DFT results

## 3C-SiC(110)–LaSi interface
DFT-r2SCAN results
interface energy: 1.98 J/m²

## 3C-SiC(110)–NiAs interface
DFT-r2SCAN results
interface energy: 2.02 J/m²